DFT results

When the Ta₂NbRu(110) surface in Fm3̄m (d_slab = 6.8 Å) is calculated with SevenNet-0 (machine-learned potential), the surface energy is 2.26 J/m².

We ran PET-MAD-S 1.6 (machine-learned potential) on a tin-for-zirconium substitution in ScHfZr₂N in P2/m (1 of 12 replaced) and found that its substitution energy is 0.77 eV.